## hexagonal Ta2ZnC in P6_3/mmc
r2SCAN results
net spin moment: 0.00 Bohr magnetons per atom

## LiMn3Cr2O8 in P1
r2SCAN+U results
remark: the magnetic order is undecided
net spin moment: 0.57 Bohr magnetons per atom

## monoclinic LaFe3CoB4 in Pc
r2SCAN results
net spin moment: 0.00 Bohr magnetons per atom

## tetragonal KRh2AsTe in P4/nmm
r2SCAN results
net spin moment: 0.00 Bohr magnetons per atom

## cubic Sn2SiS4 in Fd-3m
r2SCAN results
net spin moment: 0.00 Bohr magnetons per atom

## cubic MgGa2Br4 in Fd-3m
PBE results
net spin moment: 0.00 Bohr magnetons per atom

## orthorhombic Mn5Pd13Ge2 in Amm2
PBE results
net spin moment: 1.16 Bohr magnetons per atom

## monoclinic La2LuScO6 in P2_1/c
HSE06 results
net spin moment: 0.00 Bohr magnetons per atom

## Li8Sn in I4/mmm
r2SCAN results
net spin moment: 0.00 Bohr magnetons per atom

## tetragonal KCu3S3 in P4/nmm
r2SCAN results
net spin moment: 0.00 Bohr magnetons per atom

## hexagonal Mn3Ir3BeGe2 in P-62m
r2SCAN results
net spin moment: 1.44 Bohr magnetons per atom

## rhombohedral Lu2S3 in R-3c
r2SCAN+rVV10 results
net spin moment: 0.00 Bohr magnetons per atom

## Cu2Sb-type MnZnSb in P4/nmm
PBE results
net spin moment: 0.82 Bohr magnetons per atom

## orthorhombic Ca2MnGe2 in Cmcm
PBE results
net spin moment: 0.00 Bohr magnetons per atom

## hexagonal TiBe2P2 in P6_3/mmc
r2SCAN results
net spin moment: 0.00 Bohr magnetons per atom

## K2NiF4-type K2ZnF4
r2SCAN results
net spin moment: 0.00 Bohr magnetons per atom

## monoclinic SnO2 in P2/m
HSE06 results
net spin moment: 0.00 Bohr magnetons per atom

## Nd5As2Te in I4/mcm
PBE results
remark: 4f moments left out
net spin moment: 0.05 Bohr magnetons per atom

## CsBC2O6 in C2
PBE results
net spin moment: 0.00 Bohr magnetons per atom

## monoclinic MgNi4ZnP2 in Pm
r2SCAN results
net spin moment: 0.00 Bohr magnetons per atom

## cubic RhSbTe in P2_13
PBE results
net spin moment: 0.00 Bohr magnetons per atom

## rhombohedral K2Os2O9 in R-3
r2SCAN results
net spin moment: 0.00 Bohr magnetons per atom

## orthorhombic BiSn2Se2I3 in Cmc2_1
r2SCAN+rVV10 results
net spin moment: 0.00 Bohr magnetons per atom

## tetragonal ordered Hg0.5Zn0.5F2 in I4_1/a
r2SCAN+rVV10 results
net spin moment: 0.00 Bohr magnetons per atom